K₂SrCuN₆O₁₂ (Fmmm, orthorhombic), (010) surface plane, terminated by N over K₂O₄, from the bulk band edges; HSE06 hybrid DFT; IP: 6.33 eV
MnRb₂Te₂ (Ibam, orthorhombic), (010) surface plane, terminated by Rb over Te, from the bulk band edges; r2SCAN+rVV10; IP: 3.67 eV
Fe₂Sr₂OSe₂F₂ (I4/mmm, tetragonal), (001) surface plane, terminated by a half layer of Se over Sr, from the bulk band edges; r2SCAN meta-GGA; IP: 5.31 eV
In2Se2S (I41md), (101) surface, ending in half a plane of In over S, from the bulk band edges; HSE06 hybrid DFT; IP: 6.68 eV
scheelite-type ScLiF₄, (101) surface plane, terminated by F over F, Li and F, from the bulk band edges; HSE06 hybrid DFT; IP: 11.01 eV
ZrCu₂Na₂S₄ (C2/m, monoclinic), (20-1) surface plane, terminated by Cu over Na, from the bulk band edges; HSE06 hybrid DFT; IP: 4.45 eV
Be2Sn2AsP3 (C2), (100) surface, ending in half a plane of AsP over BeSn, from the bulk band edges; HSE06 hybrid DFT; IP: 5.58 eV
half-Heusler BiNiDy, (100) surface plane, terminated by DyBi over Ni, from the bulk band edges; r2SCAN meta-GGA (remark: 4f levels left out); IP: 3.39 eV